Computed values

Si-O bond breaking by HCl(aq) in SiO₂ modeled as a Si(OSiH₃)₃-OH cluster, 3 more waters included explicitly, 1 mol dm⁻³ etchant with its components already associated, proceeds directly with no adduct
functional: ωB97M-V/SMD//B3LYP-D4
remark: this method missed its lab check; the change with temperature is unreliable
activation free energy at 80 °C (largest rise from the reactants or any earlier minimum): 85.5 kJ mol⁻¹
log10 of the reaction rate per bond in 1/s from the Eyring equation at 80 °C with the preassociated etchant complex at 1 M: 0.2

the aqueous cleavage of the Si-O bond of Si(OH)3-OPO(OH)2 (a cluster model of phosphosilicate glass) by HF2⁻, 3 further explicit waters, etchant at 1 mol/L, associative path
functional: ωB97M-V/SMD//B3LYP-D4
remark: this method missed its lab check; the change with temperature is unreliable
activation free energy at 80 °C (largest rise from the reactants or any earlier minimum): 26.4 kJ mol⁻¹
log10(k_Eyring/s⁻¹) per bond at 80 °C with 1 mol/L etchant: 9.0

aqueous oxidation of the Si-Si bond of SiH2-Si on an edge of a ten-atom cage cut from silicon and capped with H, as on a (100) face (a cluster model of silicon) by peracetic acid, 3 additional explicit water molecules, 1 M etchant, single-step oxidation
functional: ωB97M-V/SMD//B3LYP-D4
remark: this method missed its lab check; the change with temperature is unreliable
activation free energy at 80 °C (largest rise from the reactants or any earlier minimum): 130.4 kJ mol⁻¹
log10(k_Eyring/s⁻¹) per bond at 80 °C with 1 mol/L etchant: -6.4

aqueous cleavage of the Si-O bond of Si(OH)-O at a corner of the cage Si4O6, whose other corners bear H (a cluster model of SiO2) by HF, microsolvated by 3 extra waters, 1 mol/L etchant, associative route
functional: ωB97M-V/SMD//B3LYP-D4
remark: this method missed its lab check; the change with temperature is unreliable
activation free energy at 80 °C (largest rise from the reactants or any earlier minimum): 54.0 kJ mol⁻¹
log10(k_Eyring/s⁻¹) per bond at 80 °C with 1 mol/L etchant: 4.9

silicon–fluorine bond hydrolysis in Si(OH)F₂-F by liquid water, neat H₂O, associative path, 3 added explicit H₂O
functional: ωB97M-V/SMD//B3LYP-D4
remark: this method missed its lab check; the change with temperature is unreliable
activation free energy at 80 °C (largest rise from the reactants or any earlier minimum): 41.2 kJ mol⁻¹
per-bond log10 TST rate (rate in s⁻¹) in water alone at T = 80 °C: 6.8
activation free energy at 160 °C (largest rise from the reactants or any earlier minimum): 54.2 kJ mol⁻¹
per-bond log10 TST rate (rate in s⁻¹) in water alone at T = 160 °C: 6.4

hydrolytic cleavage by H₃O⁺(aq) of the Si–O bond in Si(NH₂)₂(OH)-OSiH₃ (a molecular model of SiO_xN_y), microsolvated by 3 extra waters, 1 mol/L etchant, associative route
functional: ωB97M-V/SMD//B3LYP-D4
remark: this method missed its lab check; the change with temperature is unreliable; probably overstates the barrier, as another protonated group would leave first
activation free energy at 80 °C (largest rise from the reactants or any earlier minimum): 58.7 kJ mol⁻¹
log10(k_Eyring/s⁻¹) per bond at 80 °C with 1 mol/L etchant: 4.2
activation free energy at 160 °C (largest rise from the reactants or any earlier minimum): 62.3 kJ mol⁻¹
log10(k_Eyring/s⁻¹) per bond at 160 °C with 1 mol/L etchant: 5.4

Ge-Ge bond cleavage by HF in the germanium cluster model Ge(GeH₃)(OH)₂-GeH₃ in water, microsolvated by 3 extra waters, 1 mol/L etchant, associative route
functional: ωB97M-V/SMD//B3LYP-D4
remark: this method missed its lab check; the change with temperature is unreliable; ωB97M-V's barriers for Ge and SiGe are far above those from measured etch rates
activation free energy at 80 °C (largest rise from the reactants or any earlier minimum): 140.3 kJ mol⁻¹
log10(k_Eyring/s⁻¹) per bond at 80 °C with 1 mol/L etchant: -7.9

the aqueous cleavage of the Si-Ge bond of Si(GeH3)2(OH)-GeH3 (a cluster model of SiGe) by HF2⁻, 3 further explicit waters, etchant at 1 mol/L, associative path
functional: ωB97M-V/SMD//B3LYP-D4
remark: this method missed its lab check; the change with temperature is unreliable; ωB97M-V's barriers for Ge and SiGe are far above those from measured etch rates
activation free energy at 80 °C (largest rise from the reactants or any earlier minimum): 76.2 kJ mol⁻¹
log10(k_Eyring/s⁻¹) per bond at 80 °C with 1 mol/L etchant: 1.6

aqueous cleavage of the Ti-N bond of Ti(OH)3-NHTi(OH)3 (a cluster model of the oxidised surface of a nitride of Ti) by HF2⁻ with NH4⁺, microsolvated by 3 additional H2O, c(preassociated etchant) = 1 mol/L, entering ligand first adds to the metal center
functional: ωB97M-V/SMD//B3LYP-D4
remark: this method missed its lab check; the change with temperature is unreliable; the metal has fewer neighbors than in many solids, so may react far more easily than its film; the metal may hold too few waters; ωB97M-V's barriers on metals are below measured ones; forms with a further bridge, which can be much lower, were left out
activation free energy at 80 °C (largest rise from the reactants or any earlier minimum): 28.0 kJ mol⁻¹
log10 of the reaction rate per bond in 1/s from the Eyring equation at 80 °C with the preassociated etchant complex at 1 M: 8.7

Si-N bond scission by aqueous HF in Si(NHSiH₃)F₂-NHSiH₃ (a model cluster for Si3N4), microsolvated by 3 extra waters, 1 mol/L etchant, associative route
functional: ωB97M-V/SMD//B3LYP-D4
remark: this method missed its lab check; the change with temperature is unreliable; ωB97M-V's Si-N barriers are far below those from measured etch rates
activation free energy at 80 °C (largest rise from the reactants or any earlier minimum): 50.6 kJ mol⁻¹
log10(k_Eyring/s⁻¹) per bond at 80 °C with 1 mol/L etchant: 5.4

Si–N bond cleavage in Si(NH₂)₃-NH₂ (a silicon nitride cluster model) by OH⁻ with N(CH₃)₄⁺ in aqueous solution, reactants plus 3 explicit H2O, preformed etchant complex conc. 1 M, associative mechanism
functional: ωB97M-V/SMD//B3LYP-D4
remark: this method missed its lab check; the change with temperature is unreliable; ωB97M-V's Si-N barriers are far below those from measured etch rates
activation free energy at 80 °C (largest rise from the reactants or any earlier minimum): 76.0 kJ mol⁻¹
log10 of the reaction rate per bond in 1/s from the Eyring equation at 80 °C with the preassociated etchant complex at 1 M: 1.6

aqueous cleavage of the Si-O bond of Si(C(CH3)3)(OH)2-OSiH3 (a cluster model of a low-k film or a silane's monolayer) by F⁻, microsolvated by 3 extra waters, 1 mol/L etchant, associative route
functional: ωB97M-V/SMD//B3LYP-D4
remark: this method missed its lab check; the change with temperature is unreliable
activation free energy at 80 °C (largest rise from the reactants or any earlier minimum): 95.9 kJ mol⁻¹
log10(k_Eyring/s⁻¹) per bond at 80 °C with 1 mol/L etchant: -1.3

Zr-O bond breaking by F⁻(aq) in ZrO₂ modeled as a ZrF₃-OZr(OH)₃ cluster, 3 extra explicit H2O, [etchant] = 1 M, incoming ligand coordinates to the metal first
functional: ωB97M-V/SMD//B3LYP-D4
remark: this method missed its lab check; the change with temperature is unreliable; the metal has fewer neighbors than in many solids, so may react far more easily than its film; the metal may hold too few waters; ωB97M-V's barriers on metals are below measured ones; forms with a further bridge, which can be much lower, were left out
activation free energy at 80 °C (largest rise from the reactants or any earlier minimum): 70.2 kJ mol⁻¹
log10(k_Eyring/s⁻¹) per bond at 80 °C with 1 mol/L etchant: 2.5

the aqueous cleavage of the Si-N bond of Si(NHSiH3)3-NH2 (a cluster model of silicon nitride) by NH2OH (by its O), 3 further explicit waters, etchant at 1 mol/L, associative path
functional: ωB97M-V/SMD//B3LYP-D4
remark: this method missed its lab check; the change with temperature is unreliable; ωB97M-V's Si-N barriers are far below those from measured etch rates
activation free energy at 80 °C (largest rise from the reactants or any earlier minimum): 83.4 kJ mol⁻¹
log10(k_Eyring/s⁻¹) per bond at 80 °C with 1 mol/L etchant: 0.5

HF/HCl-induced Ge–Si scission in GeH₂(SiH₃)-SiH₃ (a cluster mimicking SiGe) in aqueous medium, 3 more waters included explicitly, 1 mol dm⁻³ etchant with its components already associated, proceeds directly with no adduct
functional: ωB97M-V/SMD//B3LYP-D4
remark: this method missed its lab check; the change with temperature is unreliable; ωB97M-V's barriers for Ge and SiGe are far above those from measured etch rates
activation free energy at 80 °C (largest rise from the reactants or any earlier minimum): 180.6 kJ mol⁻¹
log10 of the reaction rate per bond in 1/s from the Eyring equation at 80 °C with the preassociated etchant complex at 1 M: -13.8

the aqueous cleavage of the Ge-O bond of Ge(OH)3-OGeH3 (a cluster model of GeO2) by HF with H3O⁺, 3 further explicit waters, etchant at 1 mol/L, its parts already together, associative path
functional: ωB97M-V/SMD//B3LYP-D4
remark: this method missed its lab check; the change with temperature is unreliable
activation free energy at 80 °C (largest rise from the reactants or any earlier minimum): 49.7 kJ mol⁻¹
log10 of the reaction rate per bond in 1/s from the Eyring equation at 80 °C with the preassociated etchant complex at 1 M: 5.5

the aqueous cleavage of the V-O bond of VO(OH)2-OVO(OH)2 (a cluster model of V2O5) by H3PO4, 3 further explicit waters, etchant at 1 mol/L, a path on which the metal first binds the new group
functional: ωB97M-V/SMD//B3LYP-D4
remark: this method missed its lab check; the change with temperature is unreliable; the metal has fewer neighbors than in many solids, so may react far more easily than its film; the metal may hold too few waters; ωB97M-V's barriers on metals are below measured ones; forms with a further bridge, which can be much lower, were left out
activation free energy at 80 °C (largest rise from the reactants or any earlier minimum): 62.2 kJ mol⁻¹
log10(k_Eyring/s⁻¹) per bond at 80 °C with 1 mol/L etchant: 3.7
activation free energy at 160 °C (largest rise from the reactants or any earlier minimum): 81.2 kJ mol⁻¹
log10(k_Eyring/s⁻¹) per bond at 160 °C with 1 mol/L etchant: 3.2

aqueous Ge–Si cleavage reaction between OH⁻ and Ge(OSiH₃)₃-SiH₃ (a molecular model of SiGe with a native oxide overlayer), microsolvated by 3 extra waters, 1 mol/L etchant, associative route
functional: ωB97M-V/SMD//B3LYP-D4
remark: this method missed its lab check; the change with temperature is unreliable; ωB97M-V's barriers for Ge and SiGe are far above those from measured etch rates
activation free energy at 80 °C (largest rise from the reactants or any earlier minimum): 105.5 kJ mol⁻¹
log10(k_Eyring/s⁻¹) per bond at 80 °C with 1 mol/L etchant: -2.7

Sn-O scission by HF(aq) in Sn(CH₃)(OH)₂-OSn(OH)₂CH₃ (Sn-oxo resist cluster model), 3 extra explicit H2O, [etchant] = 1 M, incoming ligand coordinates to the metal first
functional: ωB97M-V/SMD//B3LYP-D4
remark: this method missed its lab check; the change with temperature is unreliable; the metal has fewer neighbors than in many solids, so may react far more easily than its film; the metal may hold too few waters; ωB97M-V's barriers on metals are below measured ones; forms with a further bridge, which can be much lower, were left out
activation free energy at 80 °C (largest rise from the reactants or any earlier minimum): 49.0 kJ mol⁻¹
log10(k_Eyring/s⁻¹) per bond at 80 °C with 1 mol/L etchant: 5.6

the aqueous oxidation of the Ge-Si bond of GeHF2-SiH3 (a cluster model of SiGe) by H2O2, 3 further explicit waters, etchant at 1 mol/L, multistep oxidation
functional: ωB97M-V/SMD//B3LYP-D4
remark: this method missed its lab check; the change with temperature is unreliable; ωB97M-V's barriers for Ge and SiGe are far above those from measured etch rates
activation free energy at 80 °C (largest rise from the reactants or any earlier minimum): 96.4 kJ mol⁻¹
log10(k_Eyring/s⁻¹) per bond at 80 °C with 1 mol/L etchant: -1.4

Si-N bond breaking by OH⁻(aq) in SiCN modeled as a Si(CH₃)(NH₂)₂-NHSiH₃ cluster, microsolvated by 3 extra waters, 1 mol/L etchant, associative route
functional: ωB97M-V/SMD//B3LYP-D4
remark: this method missed its lab check; the change with temperature is unreliable; ωB97M-V's Si-N barriers are far below those from measured etch rates
activation free energy at 80 °C (largest rise from the reactants or any earlier minimum): 85.7 kJ mol⁻¹
log10(k_Eyring/s⁻¹) per bond at 80 °C with 1 mol/L etchant: 0.2

neutral Ge–O bond hydrolysis in Ge(OH)₃–OGeH₃ (GeO₂ cluster model) in water, neat H₂O, associative path, 3 added explicit H₂O
functional: ωB97M-V/SMD//B3LYP-D4
remark: this method missed its lab check; the change with temperature is unreliable
activation free energy at 80 °C (largest rise from the reactants or any earlier minimum): 77.6 kJ mol⁻¹
per-bond log10 TST rate (rate in s⁻¹) in water alone at T = 80 °C: 1.4
activation free energy at 160 °C (largest rise from the reactants or any earlier minimum): 93.9 kJ mol⁻¹
per-bond log10 TST rate (rate in s⁻¹) in water alone at T = 160 °C: 1.6

hydrolysis of the Si–F bond in SiH₂(SiH₃)–F (a cluster model of halogen-etched silicon) in aqueous solution, neat H₂O, associative path, 3 added explicit H₂O
functional: ωB97M-V/SMD//B3LYP-D4
remark: this method missed its lab check; the change with temperature is unreliable
activation free energy at 80 °C (largest rise from the reactants or any earlier minimum): 75.4 kJ mol⁻¹
per-bond log10 TST rate (rate in s⁻¹) in water alone at T = 80 °C: 1.7
activation free energy at 160 °C (largest rise from the reactants or any earlier minimum): 88.5 kJ mol⁻¹
per-bond log10 TST rate (rate in s⁻¹) in water alone at T = 160 °C: 2.3

two-HF pathway for Si–O cleavage in the SiF₃-OSi(OH)₃ model of SiO₂ in aqueous solution, reactants plus 3 explicit H2O, preformed etchant complex conc. 1 M, associative mechanism
functional: ωB97M-V/SMD//B3LYP-D4
remark: this method missed its lab check; the change with temperature is unreliable
activation free energy at 80 °C (largest rise from the reactants or any earlier minimum): 51.6 kJ mol⁻¹
log10 of the reaction rate per bond in 1/s from the Eyring equation at 80 °C with the preassociated etchant complex at 1 M: 5.2